Simulation summary

Calculations on O3(ads) on O-precovered Ru(0001) with an O areal density of 9.8 × 10^14 cm⁻² (surface cell area 1.02 nm²) with rev-vdW-DF2 (remark: an adsorbed state may be short-lived; it may split as it lands) yield a smallest bond length between O of the adsorbate and Ru of the surface of 1.97 Å and a longest O-O bond length in the adsorbate of 1.46 Å.